DFT results

crystal  symmetry  functional  formation energy [eV per atom]
triclinic In4Sn3O12  P-1, No. 2  r2SCAN+rVV10  -1.9